## Au2AgSn in P-6m2, #187
r2SCAN results
mean atomic volume: 22 Å3/atom

## zinc-blende AlP in F-43m, #216, +2% (001) biaxial strain
MACE-MPA-0 (machine-learned potential) results
mean atomic volume: 21 Å3/atom